Q: What does LDA give for orthorhombic Ti2CuAl (space group Pmmm)?
A: The density of states within about 0.2 eV of the Fermi level is 0.902 states/eV per atom.

Q: What does r2SCAN give for CoPt2In3 (space group P-3m1)?
A: The net moment is 0.29 μB/atom.

Task: estimate the PBEsol result for tetragonal W3FeCo4 (space group I4/mmm).
Answer: energy of formation 0.00 eV/atom

Q: What does revTPSS give for hexagonal TiNiGe (space group P-62m) (biaxial ε_∥ = -1.6%, (10-10) plane)?
A: The density of states within about 0.2 eV of the Fermi level is 0.602 states/eV per atom.

Task: estimate the BLYP result for tetragonal TiTaNiCu2 (space group P4/nmm) (biaxial ε_∥ = -3.6%, (110) plane).
Answer: calculated band gap 0.00 eV

Q: What does PBEsol give for SrCaO2 (space group P-3m1)?
A: The elastic constant C13 is 32.92 GPa, the elastic constant C33 is 271.9 GPa, the elastic constant C44 is 36.55 GPa, the Poisson's ratio (Hill average) is 0.276, the longitudinal speed of sound in a polycrystal is 6.164 km/s and the transverse speed of sound in a polycrystal is 3.428 km/s.

Task: estimate the optPBE-vdW result for cubic Au2ZnGa3 (space group Pn-3m).
Answer: volume 20.2 Å³/atom

Q: What does r2SCAN give for Ca8Pd6CuAg (space group Fmm2) (-1.5% biaxial strain in the (100) plane)?
A: The longest distance from Cu to its first shell of neighbours is 2.538 Å and the strain normal to the (100) plane is 1.700 %.